Simulation summary

According to r²SCAN, BiCa2Cl (R-3m) (element: Bi) has a principal component of the electric field gradient at the bismuth nucleus of 17.58 10²¹ V/m², a bismuth quadrupole asymmetry parameter of 0.00, an absolute value of the ²⁰⁹Bi quadrupole coupling eQV_zz/h of 179.4 MHz and a highest pure quadrupole resonance frequency of bismuth-209 of 29.9 MHz.